PtCo3 (Pm-3m, #221), (111) face, film 8.3 angstroms in thickness; r2SCAN; density of electronic states g(E) within roughly 0.2 eV on either side of the Fermi level: 0.946 states/eV per atom; spin polarisation of the electronic states near the Fermi level: -74.23 %; largest local spin magnetic moment μ_spin: 2.000 μ_B
TaN (P-62m), (10-10) surface, 7.5 Å film; PBEsol; density of electronic states g(E) within roughly 0.2 eV on either side of the Fermi level: 0.385 states/eV per atom